First-principles data

1. BaSrNiAsO₆ in #129: PBE (remark: doubtful: it includes the strain energy of another functional's geometry) energy relative to the F-43m order -9.264 meV/atom
2. PtPdSi in P4/nmm: r2SCAN (remark: doubtful: it includes the strain energy of another functional's geometry) energy relative to the F-43m order 8.018 meV/atom